CaHfPb2O6 in P4mm / r2SCAN / me*: 0.28 m₀
SrH2F4 in Fddd / HSE06 / average volume per atom: 13 Å3/atom
covellite CuS in P63/mmc / OFR2 / N(E) within ~0.4 eV of EF: 0.340 states/eV per atom
Fe3CoPdCu in P3m1 / PET-OMat-S (machine-learned potential) / average volume per atom: 12 Å3/atom
Sb2Ga2SSe5 in P-3m1 / BEEF-vdW / average volume per atom: 26 Å3/atom
NaMnVF6 in P312 / MACE-MPA-0 (machine-learned potential) / average volume per atom: 15 Å3/atom
GdCuSTe in R-3m, under uniaxial strain of -0.5% in the [0001] direction / HSE06 / calculated bandgap energy: 1.7 eV
Pb4MgSeTe4 in I4/mmm / SevenNet-l3i5 (machine-learned potential) / average volume per atom: 33 Å3/atom